{"formula": "cubic yttrium sesquioxide", "case": "defect pair of a Si-on-Y substitution and a Ge-on-Y substitution, charge +1, spin 1/2, on the Y site with 6 O at a mean 2.28 Å and the Y site with 6 O at a mean 2.28 Å, about C1 symmetry, nucleus: Si with 4 O at 1.66 to 1.69 Å, part of the defect, 3.97 Å from the atom with the most spin", "xc": "hybrid DFT (HSE06)", "remark": "this charge is never the stable one", "spin density integrated over the atom's Voronoi cell [electrons]": 0.001}